r2SCAN predicts that PrMg2Ni9 (space group R-3m) has a minimum Ni–Ni interatomic distance of 2.38 Å, a Mg–Ni nearest-neighbor distance of 2.80 Å and a Pr–Ni nearest-neighbor distance of 2.81 Å.
r2SCAN gives monoclinic CeLi$_{2}$S$_{3}$ (space group C2/c) a Ce–S nearest-neighbor distance of 2.69 Å and a Li–S nearest-neighbor distance of 2.69 Å.
r²SCAN+rVV10 gives monoclinic C$_{8}$H$_{6}$ClN$_{2}$S$_{2}$ (space group P2$_{1}$) a C–H nearest-neighbor distance of 1.08 Å, a C–N nearest-neighbor distance of 1.33 Å, a minimum C–C interatomic distance of 1.38 Å, a N–S nearest-neighbor distance of 1.61 Å and a C–Cl nearest-neighbor distance of 1.73 Å.
r2SCAN predicts that monoclinic AuPdO$_{2}$ (space group C2/m) has an Au–O nearest-neighbor distance of 2.00 Å and a Pd–O nearest-neighbor distance of 2.02 Å.
r2SCAN gives AgMnSnSe4 (space group Imma) an Ag–Se nearest-neighbor distance of 2.56 Å, a Mn–Se nearest-neighbor distance of 2.60 Å and a Sn–Se nearest-neighbor distance of 2.69 Å.
r2SCAN gives TiRh4Zn2Ga (space group P4/mmm) a Rh–Ga nearest-neighbor distance of 2.59 Å, a Rh–Zn nearest-neighbor distance of 2.59 Å and a Ti–Rh nearest-neighbor distance of 2.61 Å.
r²SCAN+U predicts that triclinic Fe$_{4}$Li$_{8}$O$_{11}$ (space group P1) has a Fe–O nearest-neighbor distance of 1.85 Å and a Li–O nearest-neighbor distance of 1.93 Å.
r²SCAN+rVV10 gives rhombohedral MoNb$_{4}$Se$_{9}$S (space group R3m) a Nb–S nearest-neighbor distance of 2.48 Å, a Mo–Se nearest-neighbor distance of 2.55 Å and a Nb–Se nearest-neighbor distance of 2.60 Å.
r2SCAN predicts that cubic GaCu$_{7}$ (space group Fm-3m) has a minimum Cu–Cu interatomic distance of 2.55 Å and a Cu–Ga nearest-neighbor distance of 2.55 Å.
r2SCAN gives rhombohedral PdYbF$_{6}$ (space group R-3) a Pd–F nearest-neighbor distance of 2.02 Å and an Yb–F nearest-neighbor distance of 2.15 Å.
r2SCAN predicts that Pd9Au2In (space group P4/mmm) has a Pd–Au nearest-neighbor distance of 2.80 Å, a minimum Pd–Pd interatomic distance of 2.80 Å and a Pd–In nearest-neighbor distance of 2.81 Å.
r2SCAN predicts that orthorhombic GaScS$_{3}$ (space group Pnma) has a Ga–S nearest-neighbor distance of 2.27 Å and a Sc–S nearest-neighbor distance of 2.52 Å.
r2SCAN predicts that NaBa2CuO4 (space group P4/mmm) has a Cu–O nearest-neighbor distance of 1.87 Å, a Na–O nearest-neighbor distance of 2.28 Å and a Ba–O nearest-neighbor distance of 2.79 Å.
r²SCAN+U gives monoclinic Fe$_{2}$BaNaF$_{9}$ (space group P2$_{1}$/c) a Fe–F nearest-neighbor distance of 1.88 Å, a Na–F nearest-neighbor distance of 2.22 Å and a Ba–F nearest-neighbor distance of 2.71 Å.
r²SCAN+rVV10 gives orthorhombic Li$_{2}$CsI$_{3}$ (space group Cmcm) a Li–I nearest-neighbor distance of 2.68 Å and a Cs–I nearest-neighbor distance of 3.98 Å.
r²SCAN+rVV10 gives monoclinic C$_{14}$H$_{14}$Cl$_{2}$N$_{2}$O$_{4}$Pt (space group C2/c) a H–C nearest-neighbor distance of 1.08 Å, a C–O nearest-neighbor distance of 1.22 Å, a N–C nearest-neighbor distance of 1.35 Å, a minimum C–C interatomic distance of 1.38 Å, a N–Pt nearest-neighbor distance of 2.01 Å and a Pt–Cl nearest-neighbor distance of 2.31 Å.